Simulation summary

crystal	space group	method	result
Ba3Sr3Sb2N2	P6_3/mmc	r²SCAN	magnetic moment 0.00 μ_B/atom
monoclinic InTaO4	-	r²SCAN	G 76 GPa; E 202 GPa
Zr2Fe3Ge	P6_3/mmc	r²SCAN	ratio of the two largest principal plasma energies (smaller/larger) 0.75; solar absorptance of a flat surface 41 %; T_vis (daylight, 10 nm thick film) 20 %; localised surface plasmon Q factor (−ε1/ε2) for 633 nm light 0.01; reflectance at 633 nm 59 %; polarised reflectance contrast ΔR at 633 nm 1 points
LuVO3 perovskite	-	r²SCAN	calculated electronic band gap 0.32 eV